Calculations on monoclinic SrCaHf2O4F4 in Pm with LDA (remark: doubtful: it includes the strain energy of another functional's geometry) yield an energy of mixing from CaHfO2F2 and SrHfO2F2 in the R3m structure of 2.572 meV/atom.